Task: estimate the r2SCAN+rVV10 result for the band of the twist of CH2 bonded to two Ir (one mode per cell) at the reacting site after the step Me* → CH2* + H* (earlier: Me is adsorbed alone) on clean (111) surface of iridium (1.0 nm² cell) (remark: not checked against measurements; other bonds also changed, which the equation doesn't show; the product may have lower forms).
Answer: IR intensity per cell with the field normal to the surface 0.0 km/mol

Q: What does HSE06 on r2SCAN geometries give for an H atom (neighbours In at 1.74 Å (which has 4 O); nearest O at 2.74 and 2.76 Å) at an O vacancy holding one H (charge -1; as H on metal; the missing O was bonded to 4 In; nearest metals In at 2.0 Å, In at 2.0 Å, In at 2.5 Å, In at 2.5 Å and Zn at 3.4 Å) in amorphous In-Ga-Zn oxide (In:Ga:Zn = 10:1:1) (remark: such values missed their lab check, which had only other elements; a learned potential made the glass; it may ionize in a larger cell; metals trap two of the electrons, and in HSE06 such forms are almost never as stable as charge +1)?
A: The ²H quadrupole coupling constant C_Q is 0.059 MHz and the electric field gradient asymmetry parameter is 0.07.

Task: estimate the DD-r2SCAN result for Au at the Zr position in monoclinic zirconia (net spin 1 μB at charge -2 and 0 μB at charge -3, in a metastable form at charge -3) (remark: the host also self-traps holes; such barriers missed their lab check, and real ones can be far lower).
Answer: Marcus barrier for valence-band hole capture by the -3 charge state 1.22 eV

Q: What does PBE0-D3(BJ) on r2SCAN+rVV10 geometries give for one NH3 molecule in amorphous As2Se3 network (at one cell's bottleneck, centred 1.48 Å from the nearest atom of the undisturbed glass, closest contact H to Se 2.31 Å) (remark: not checked against measurements; a learned potential made the glass; one of the path's saddles is unconfirmed, so the barrier may be too low; a lower path may be missing)?
A: The energy barrier for permeation from the gas phase to the highest saddle point on the most favourable path through the glass is 0.52 eV and the diffusion activation energy E_D (maximum along the most favourable pathway through the glass, measured from the most stable site) is 1.09 eV.

Q: What does DD-r2SCAN give for Ru on In's site in zinc-blende InP (space group F-43m) (net spin 0 μB at charge +1 and 1 μB at charge 0) (remark: such values missed their lab check)?
A: The vertical emission energy for radiative electron capture at charge state +1 is 0.42 eV, the vertical electron photoionization energy of the defect in charge state 0 is 0.79 eV, the vertical photoluminescence energy for hole capture at charge 0 is 0.68 eV and the vertical absorption energy for exciting a valence band electron to the defect at charge +1 is 1.06 eV.

Q: What does r2SCAN on r2SCAN+rVV10 geometries give for an N atom (bonded to 2 C and Hf) of intact adsorbed Hf(NEtMe)4 on clean (110) surface of tungsten (coverage 0.67 per nm²) (remark: the hole is probably overscreened in this small cell; a charge-transfer final state, so the main line may lie higher)?
A: The Bader charge on N in the core-hole state, including the charge of the hole is -1.19 e and the extra electrons in the adsorbate's Bader volumes with the core hole relative to the ground state (overestimate of charge transfer) is 0.67.

Task: estimate the one-shot HSE06 on r2SCAN+rVV10 orbitals and geometries result for a free-standing (100) film of 6 cation layers cut from α-PbO2-type (Pbcn) GeO2 (indexed on a 4.3 × 5.3 × 4.8 Å cell, with 1 HF taken up on each face per 25 Å² cell) (remark: this method missed its lab check; sensitive to the arrangement of H; the k-mesh can miss a band edge).
Answer: depth of the bulk valence band maximum below the average of the two surface vacuum levels 9.94 eV

Task: estimate the DFT-r2SCAN result for an additional S atom in a-WSi2 (in one cell, at the highest saddle of the easiest endless path, with nearby atoms Si 2.11, Si 2.13, W 2.31 Å away) (remark: a learned potential made the glass).
Answer: S Bader charge -1.44 e, rough estimate of the partial volume of sulfur 24.9 Å^3 and largest single-atom displacement in the host matrix (species: Si) 1.20 Å

Q: What does ωB97M-V//r2SCAN+rVV10 give for the ligand transfer F* + Si(CH3)4 → CH3* + SiF(CH3)3, which hands CH3 to a top Hf atom (originally bonded to 6 F) on HfOF2 in amorphous form (1.39 nm² cell) (remark: not checked against measurements; one site of one small amorphous model)?
A: The initial-state adsorption energy E_ads (negative values indicate binding) is -0.85 eV, the overall reaction energy, separated reactants to separated products is 0.67 eV, the energy of the adsorbed product state with respect to the separated reactants is -0.08 eV and the reaction energy of the product desorption step is 0.75 eV.

Q: What does DFT-PBEsol give for the band of the symmetric C-H stretch of CH2 bonded to C and N (2 modes per cell) at the reacting site before the step O-H* + (O)2Hf(NEtMe)2* → (O)3Hf(NEtMe)* + HNEtMe (earlier: Hf(NEtMe)4 binds at O-H and loses NEtMe as HNEtMe, then the grafted group loses NEtMe as HNEtMe to another O-H) on a-SiO2 with 4.1 surface OH sites per nm² (1.5 nm² cell) (remark: one small patch, and a learned potential made the glass)?
A: The average length of the bonds undergoing the stretching vibration is 1.112 Å.

Task: estimate the LAK with a full core hole on r2SCAN geometries result for an O atom (neighbours Ga at 1.86 Å (which has 4 O), Ga at 1.89 Å (4 O), Ga at 1.95 Å (5 O)) in In-Ga-O in the amorphous phase (In:Ga at. ratio 1:5) (defect-free, quenched sample 7, 1 eV broadening, energy scale calibrated to ZnO's measured peak) (remark: such values missed their lab check; a learned potential made the glass).
Answer: oxygen K-edge XAS onset (0.25 Mb cross-section threshold) 532.89 eV, centre of gravity of the oxygen K-edge X-ray absorption spectrum over 528–548 eV 538.71 eV, O K-edge XAS peak position (1st of 3 peaks) 534.4 eV, photon energy of O K-edge absorption peak 2 of 3 536.0 eV and O K-edge photoabsorption peak location (no. 3 of 3) 540.2 eV

Q: What does rev-vdW-DF2 give for CH3(ads) on Rh(211) with an initial EtCp coverage of 1.7 per nm² (1.78 nm² cell) (remark: this method missed its lab check on clean surfaces; the clean surface's cell may differ in width)?
A: The change in adsorption energy relative to the clean surface (positive = weaker binding) is 0.03 eV.

Q: What does G0W0@ωB97X-D3(BJ)//ωB97X-D3(BJ) give for gaseous RhHCl (name: chlorohydridorhodium) (remark: not checked against measurements)?
A: The binding energy of the occupied level numbered 1 from the HOMO, degenerate sets counted once is 9.3 eV, the binding energy of the occupied level numbered 2 from the HOMO, degenerate sets counted once is 9.3 eV, the binding energy of the occupied level numbered 3 from the HOMO, degenerate sets counted once is 9.6 eV, the binding energy of the occupied level numbered 4 from the HOMO, degenerate sets counted once is 10.1 eV, the binding energy of the occupied level numbered 5 from the HOMO, degenerate sets counted once is 10.3 eV and the binding energy of the occupied level numbered 6 from the HOMO, degenerate sets counted once is 10.7 eV.

Task: estimate the ωB97M-V//ωB97X-D3(BJ) result for the gas-phase dissociation SbH2(NEt2)⁻ → SbH(NEt2)⁻ + H (remark: not checked against measurements; the ion is at best metastable).
Answer: dissociation energy at 0 K 1.25 eV

Task: estimate the LC-ωPBE-D3(BJ)/SMD//B3LYP-D4 result for the aqueous cleavage of the Si-O bond of Si(OH)3-OC(O)CH3 (a cluster model of deposited SiO2) by acid hydrolysis with H3O⁺ (3 further explicit waters, etchant at 1 mol/L, associative path) (remark: this method missed its lab check; the change with temperature is unreliable; probably too high, as the hydronium must stay beside the bond).
Answer: base-10 logarithm of the per-bond Eyring rate in s⁻¹ at 80 °C and an etchant concentration of 1 mol L⁻¹ 1.4 and base-10 logarithm of the per-bond Eyring rate in s⁻¹ at 160 °C and an etchant concentration of 1 mol L⁻¹ 1.5

Q: What does DFT-HSE06 give for a H interstitial in diamond-cubic germanium (at the measured lattice, charge 0, spin 1/2, about D3d symmetry, nucleus: Ge with 1 H at 1.68 Å and 3 Ge at 2.41 to 2.42 Å, with the most spin, mean of 2 alike) (remark: this charge is never the stable one; probably depends on the cell's size; the isotropic part lacks core polarization)?
A: The a_iso(⁷³Ge) is -66.2 MHz and the ⁷³Ge axial hyperfine parameter b (defined by A∥ = a + 2b) is -10.5 MHz.

Task: estimate the B2GP-PLYP-D3(BJ)//ωB97X-D3(BJ) result for the gas-phase dissociative electron attachment e⁻ + Zr(NMe2)3(OSiH3) → Zr(NMe2)2(OSiH3)⁻ + NMe2 (remark: not checked against measurements).
Answer: 0 K thermochemical threshold energy 3.51 eV

Q: What does DFT-r2SCAN give for ordered Si-for-Ti substitution (1 per 8 Ti sites) in TiN (titanium nitride) (space group Fm-3m, cubic) (neutral Ti7SiN8 cell of symmetry Fm-3m, in tension along [100], other stresses relaxed)?
A: The volume change at 13.8% tensile strain is 9.3 %.

Q: What does DFT-PBEsol give for Li/In co-substituted ZnO in the layered hexagonal phase, kept flat, with cation-site fractions of 16.7% and 16.7%, respectively (stress-free, one quasi-random Zn32Li8In8O48 cell) (remark: not checked against measurements)?
A: The energy relative to the wurtzite phase is 55.6 meV per formula unit.

Task: estimate the r2SCAN+rVV10 result for the perovskite phase of PbTiO3 ((111) film at +2% biaxial strain, space group Cm) (remark: not checked against measurements).
Answer: ΔE_strain relative to the unstrained structure 101.5 meV per formula unit and mean in-plane stress σ_∥ (tension positive) 6.5 GPa

Task: estimate the r2SCAN on HSE06 geometries result for Sc on Hf's site next to Zr on Hf's site in monoclinic HfO2 (space group P21/c) (charge +1, spin 1, about C1 symmetry, nucleus: O with 2 Hf at 2.16 to 2.26 Å and 1 Sc at 2.19 Å, 2.73 Å from the atom with the most spin).
Answer: ¹⁷O C_Q -10.9 MHz and atomic spin population (Voronoi partitioning) 0.704 electrons

Q: What does r2SCAN+rVV10 give for the reaction OH* + H2S → SH* + H2O (surface group's replacement) on hydroxyl-terminated β-Ga2O3(010), 5.8 terminal OH and 5.8 bridging OH per nm² (1.37 nm² cell)?
A: The R(H-O) in the transition-state geometry, new bond is 1.34 Å, the R(Ga-S) in the transition-state geometry, new bond is 2.58 Å, the TS bond length of the S–H bond that is cleaved is 1.55 Å, the TS bond length of the Ga–O bond that is cleaved is 2.01 Å and the lower bound on the magnitude of the imaginary frequency at the transition state is 731 cm-1.

Task: estimate the ωB97X-D3(BJ) result for the product complex of the gas-phase ligand exchange Cu(iPr-amd) + TiCl4 → CuCl + Ti(iPr-amd)Cl3 (singlet; iPr-amd: N,N'-diisopropylacetamidinate).
Answer: entropy relative to the separated reactants at 298 K and 1 bar -181.8 J/(mol K), r_Cu–Ti (extra reactant–reactant bond) 2.73 Å, Mayer bond order (MBO) of the additional Cu–Ti bond linking the reactants 0.17, r_Cu–Cl (extra reactant–reactant bond) 2.19 Å, Mayer bond order (MBO) of the additional Cu–Cl bond linking the reactants 0.55 and sum of Hirshfeld charges on the atoms of the first reactant 0.45 e

Q: What does PBE0-D3(BJ)/SMD//B3LYP-D4 give for the aqueous GaCl2(H2O)-SbH2 + H3PO4 reaction (Ga–Sb cleavage, GaSb cluster model) (3 further explicit waters, etchant at 1 mol/L, a path on which the metal first binds the new group) (remark: this method missed its lab check; the metal has fewer neighbors than in many solids, so may react far more easily than its film; the metal may hold too few waters; ωB97M-V's barriers on metals are below measured ones)?
A: The largest free energy barrier at 25 °C measured from the reactants or any preceding minimum is 82.9 kJ/mol and the base-10 logarithm of the per-bond Eyring rate in s⁻¹ at 25 °C and an etchant concentration of 1 mol L⁻¹ is -1.7.

Task: estimate the r2SCAN on HSE06 geometries result for Mo at the Si position in 4H-silicon carbide (4H polytype, charge 0, spin 1, on the quasi-cubic site of Si, about C3v symmetry, nucleus: Mo with 4 C at 2.02 to 2.07 Å, part of the defect and with the most spin) (remark: transition-metal guests' couplings missed their lab check; the orbital term is left out, and may be large).
Answer: A_iso(⁹⁵Mo) 49.6 MHz and molybdenum-95 axial hyperfine coupling b (A∥ = a + 2b) -3.35 MHz

Q: What does DFT-r2SCAN give for layered hexagonal (held flat) Al0.67Sc0.33N with Y on 16.7% of the cation sites (clamped to the wurtzite phase's (0001) plane at +1% biaxial strain, one quasi-random Al24Sc16Y8N48 cell) (remark: not checked against measurements)?
A: The total energy difference with respect to the wurtzite-phase film is 143.7 meV per formula unit.

Q: What does dielectric-dependent r2SCAN hybrid on r2SCAN geometries give for O-site vacancy at the core of an a-type threading edge dislocation in ZnO (zinc oxide) (space group P63mc, hexagonal) (Burgers vector 1/3⟨11-20⟩, line along [0001], glide plane (1-100), core structure: 8 ring, one defect per 10.4 Å of line) (remark: the same calculation in r2SCAN missed its lab check in Si)?
A: The E_b to the dislocation (q = +2, E_b > 0 attractive) is 2.04 eV.

Q: What does DFT-HSE06 give for a pair made of N at the O position and an In monovacancy in InGaZnO4 (IGZO) (space group P2/m, monoclinic) (Ga and Zn ordered in rows, charge +1, spin 1/2, on the In site with 6 O at a mean 2.19 Å and the O site with 1 Ga and 3 In at a mean 2.15 Å, about C1 symmetry, nucleus: O with 1 N at 1.38 Å, 1 Ga at 2.11 Å and 2 In at 2.42 to 2.44 Å, 1.38 Å from the atom with the most spin)?
A: The smallest-magnitude principal value of the ¹⁷O hyperfine tensor is 6.62 MHz, the ¹⁷O A-tensor eigenvalue of intermediate magnitude is 8.79 MHz, the largest-magnitude principal value of the ¹⁷O hyperfine tensor is -50.9 MHz and the core-polarization contribution to the ¹⁷O isotropic hyperfine coupling constant is 13.9 MHz.

Q: What does LAK on r2SCAN geometries give for an H atom (neighbours In at 1.83 Å (which has 5 O), In at 2.07 Å (5 O), In at 2.29 Å (4 O); nearest O at 2.50 and 2.61 Å; H at 2.20 Å) at an O vacancy holding two H (charge 0; as two H on metals; the missing O was bonded to 3 In and 1 Zn; nearest metals Zn at 1.9 Å, In at 2.1 Å, In at 2.2 Å, In at 2.8 Å and In at 3.0 Å) in In-Zn-O in the amorphous phase (In:Zn at. ratio 1:1) (remark: such values missed their lab check, which had only other elements; a learned potential made the glass)?
A: The ²H quadrupole coupling constant C_Q is 0.045 MHz and the electric field gradient asymmetry parameter is 0.74.

Q: What does HSE06-D3(BJ)//r2SCAN+rVV10 give for the etch step F(g) → F (on its neighbour Si), with the surface's Si-Si parted (the first reaction of F• near the Si-Si dimer bond of (*O)(*Si)(*SiF)SiF; O inserted in one of its back bonds) on F-terminated Si(100)-(2×1), one F per dimer atom (1.18 nm² cell) (remark: not checked against measurements; its electronic state is in doubt)?
A: The ΔE from the separated reactants to the product is -3.39 eV.

Task: estimate the DD-PBE0 on HSE06 geometries result for a pair made of Cd at the Ga position and a H interstitial in cubic gallium phosphide (charge -1, spin 1/2, about C3v symmetry) (remark: this charge is never the stable one).
Answer: combined contribution of all cadmium atoms to the net spin magnetisation 0.16 electrons, combined contribution of all gallium atoms to the net spin magnetisation 0.28 electrons, combined contribution of all hydrogen atoms to the net spin magnetisation 0.17 electrons and combined contribution of all phosphorus atoms to the net spin magnetisation 0.40 electrons

Task: estimate the RPBE//rev-vdW-DF2 result for the reaction B2* → 2 B* on Co/Si-terminated CoSi(100) (remark: the surface itself rearranges; the saddle has no imaginary mode on a rigid slab; the top lies below the separated reactants or products).
Answer: activation barrier relative to the adsorbed reactant 1.66 eV